Calculated properties

When monoclinic Ca$_{12}$Al$_{8}$Sb$_{15}$As [Pm] is calculated with DFT (r2SCAN), the density is 4.12 g/cc, the E$_{compound}$ − E$_{competing}$ phases is 21 meV atom⁻¹ and the cohesive energy (E$_{coh}$) is 3.49 eV per atom.
We ran DFT (r2SCAN) on hexagonal SrCuSi [P6$_{3}$/mmc] and found that its density is 4.39 g/cc, its cohesive energy (E$_{coh}$) is 3.84 eV per atom and its Fermi-level density of states is 0.63 per eV per atom.
When CoNi3 [P63/mmc] is calculated with OFR2, the density is 9.34 g/cc and the Fermi-level density of states is 1.51 per eV per atom.
When tetragonal TiFeRhAl [P4$_{2}$/mmc] is calculated with DFT (r2SCAN), the density is 7.45 g/cc, the E$_{compound}$ − E$_{competing}$ phases is 43 meV atom⁻¹ and the cohesive energy (E$_{coh}$) is 5.31 eV per atom.
We ran r2SCAN+U on tetragonal YNi$_{2}$InO$_{7}$ [P4$_{1}$22] and found that its density is 6.29 g/cc and its E$_{compound}$ − E$_{competing}$ phases is 62 meV atom⁻¹.
We ran r2SCAN+D4 on tetragonal PaAsTe [P4/nmm] and found that its density is 9.35 g/cc and its Fermi-level density of states is 0.732 per eV per atom.
When triclinic (PH$_{4}$)Cl·3HF [P1] is calculated with r2SCAN+rVV10, the density is 1.67 g/cc, the E$_{compound}$ − E$_{competing}$ phases is 18 meV atom⁻¹ and the cohesive energy (E$_{coh}$) is 2.97 eV per atom.
When rhombohedral Li$_{2}$VF$_{6}$ [R$\bar{3}$] is calculated with r2SCAN+U+rVV10, the density is 3.02 g/cc and the E$_{compound}$ − E$_{competing}$ phases is 84 meV atom⁻¹.
We ran DFT (r2SCAN) on trigonal Ti$_{3}$Mo$_{4}$C$_{7}$ [P3m1] and found that its density is 7.07 g/cc, its E$_{compound}$ − E$_{competing}$ phases is 77 meV atom⁻¹, its cohesive energy (E$_{coh}$) is 6.91 eV per atom and its Fermi-level density of states is 0.18 per eV per atom.
When cubic La$_{3}$MgO [Pm$\bar{3}$m] is calculated with r2SCAN+rVV10, the density is 5.72 g/cc, the E$_{compound}$ − E$_{competing}$ phases is -32 meV atom⁻¹, the cohesive energy (E$_{coh}$) is 4.80 eV per atom and the Fermi-level density of states is 0.70 per eV per atom.
When BaSr2PbTe4 [Pmm2] is calculated with r2SCAN+rVV10, the density is 5.63 g/cc and the cohesive energy (E$_{coh}$) is 4.05 eV per atom.
When orthorhombic Ir$_{2}$Pt$_{6}$BeSi$_{3}$ [Cmmm] is calculated with DFT (r2SCAN), the density is 15.52 g/cc, the E$_{compound}$ − E$_{competing}$ phases is 1 meV atom⁻¹, the cohesive energy (E$_{coh}$) is 6.24 eV per atom and the Fermi-level density of states is 0.32 per eV per atom.
We ran r2SCAN+rVV10 on bcc Ru (no spin) and found that its density is 12.14 g/cc, its cohesive energy (E$_{coh}$) is 6.00 eV per atom and its Fermi-level density of states is 1.811 per eV per atom. Measurements on Ru (P63/mmc) find a density of 12.36 g/cm³ (298 K, X-ray). Measurements on Ru (hexagonal, P63/mmc) find a cohesive energy of 6.74 eV per atom.
When GaAlBi2 [I-42d] is calculated with r2SCAN+rVV10, the density is 6.73 g/cc, the E$_{compound}$ − E$_{competing}$ phases is 20 meV atom⁻¹, the cohesive energy (E$_{coh}$) is 2.94 eV per atom and the Fermi-level density of states is 0.00 per eV per atom.
We ran DFT (r2SCAN) on tetragonal Sc$_{2}$Fe [I4/m] (no spin) and found that its density is 4.27 g/cc, its cohesive energy (E$_{coh}$) is 4.10 eV per atom and its Fermi-level density of states is 0.755 per eV per atom.
When cubic TiTc$_{2}$Ga [Fm$\bar{3}$m] is calculated with DFT (PBEsol), the density is 9.21 g/cc, the E$_{compound}$ − E$_{competing}$ phases is 173 meV atom⁻¹ and the Fermi-level density of states is 1.10 per eV per atom.
We ran DFT (r2SCAN) on orthorhombic CaYZn$_{4}$ [Immm] and found that its density is 5.26 g/cc, its E$_{compound}$ − E$_{competing}$ phases is 18 meV atom⁻¹, its cohesive energy (E$_{coh}$) is 2.38 eV per atom and its Fermi-level density of states is 0.48 per eV per atom.
When hexagonal Mo$_{2}$N [P6$_{3}$/mmc] is calculated with DFT (r2SCAN), the density is 9.48 g/cc, the E$_{compound}$ − E$_{competing}$ phases is 19 meV atom⁻¹, the cohesive energy (E$_{coh}$) is 5.69 eV per atom and the Fermi-level density of states is 0.80 per eV per atom. Experimentally, Mo2N (phase not stated) has a density of 9.441 g/cm³ (X-ray density).
When rhombohedral SnGeTe$_{2}$ [R3m] is calculated with DFT (r2SCAN), the density is 6.08 g/cc, the E$_{compound}$ − E$_{competing}$ phases is 30 meV atom⁻¹ and the cohesive energy (E$_{coh}$) is 3.06 eV per atom.
When rhombohedral Ga$_{19}$Sb$_{15}$P$_{4}$ [R3] is calculated with DFT (r2SCAN), the density is 5.35 g/cc, the E$_{compound}$ − E$_{competing}$ phases is 30 meV atom⁻¹ and the cohesive energy (E$_{coh}$) is 3.05 eV per atom.
We ran DFT (r2SCAN) on orthorhombic Ti$_{5}$B$_{4}$C$_{3}$ [Cmmm] and found that its density is 4.82 g/cc, its E$_{compound}$ − E$_{competing}$ phases is 189 meV atom⁻¹, its cohesive energy (E$_{coh}$) is 6.78 eV per atom and its Fermi-level density of states is 0.25 per eV per atom.
We ran DFT (PBEsol) on Ti3Nb3Ga2 [R32] and found that its density is 7.18 g/cc, its E$_{compound}$ − E$_{competing}$ phases is 57 meV atom⁻¹ and its Fermi-level density of states is 1.53 per eV per atom.
We ran DFT (r2SCAN) on rhombohedral Rb$_{7}$Pb$_{7}$O$_{9}$(BO$_{3}$) [R3] and found that its density is 5.80 g/cc, its E$_{compound}$ − E$_{competing}$ phases is 45 meV atom⁻¹ and its cohesive energy (E$_{coh}$) is 3.91 eV per atom.
When trigonal Zr$_{4}$N$_{3}$Cl$_{2}$ [P$\bar{3}$m1] is calculated with DFT-LDA, the density is 6.12 g/cc, the E$_{compound}$ − E$_{competing}$ phases is 16 meV atom⁻¹ and the Fermi-level density of states is 0.36 per eV per atom.
When monoclinic Ti$_{3}$V$_{2}$O$_{11}$ [C2/c] is calculated with r2SCAN+U, the density is 4.21 g/cc and the E$_{compound}$ − E$_{competing}$ phases is 37 meV atom⁻¹.
We ran r2SCAN+rVV10 on orthorhombic Ba$_{4}$Al$_{4}$Ge$_{3}$Si [Pmm2] and found that its density is 4.53 g/cc, its E$_{compound}$ − E$_{competing}$ phases is 96 meV atom⁻¹, its cohesive energy (E$_{coh}$) is 3.88 eV per atom and its Fermi-level density of states is 0.53 per eV per atom.
When Ti2VB3 [Cmcm] is calculated with DFT (r2SCAN), the density is 4.95 g/cc, the E$_{compound}$ − E$_{competing}$ phases is 24 meV atom⁻¹, the cohesive energy (E$_{coh}$) is 6.32 eV per atom and the Fermi-level density of states is 0.51 per eV per atom.
When Pt3Cu2In3 [Cmcm] is calculated with DFT (r2SCAN), the density is 13.15 g/cc, the E$_{compound}$ − E$_{competing}$ phases is 25 meV atom⁻¹, the cohesive energy (E$_{coh}$) is 4.44 eV per atom and the Fermi-level density of states is 0.29 per eV per atom.
We ran DFT (r2SCAN) on monoclinic Al$_{2}$O$_{3}$ [Cm] and found that its density is 3.38 g/cc, its E$_{compound}$ − E$_{competing}$ phases is 39 meV atom⁻¹ and its cohesive energy (E$_{coh}$) is 6.41 eV per atom. In experiments on Al2O3 (phase not stated), the density is 4 g/cm³ (fiber) and the cohesive energy is 6.39 eV per atom.
We ran r2SCAN+rVV10 on triclinic Tl$_{4}$Si$_{2}$Te$_{5}$Se [P$\bar{1}$] and found that its density is 6.92 g/cc, its E$_{compound}$ − E$_{competing}$ phases is 8 meV atom⁻¹ and its cohesive energy (E$_{coh}$) is 3.16 eV per atom.
We ran vdW-DF3-opt2 on trigonal Ga$_{4}$Si$_{2}$As$_{2}$TeSe$_{3}$ [P3m1] and found that its density is 4.72 g/cc.
We ran DFT (r2SCAN) on 15R-ZnS [R3m] and found that its density is 4.13 g/cc, its E$_{compound}$ − E$_{competing}$ phases is -598 meV atom⁻¹ and its cohesive energy (E$_{coh}$) is 3.19 eV per atom. As measured, ZnS (phase not stated) has a density of 4.08 g/cm³ (CVD) and a cohesive energy of 3.16 eV per atom.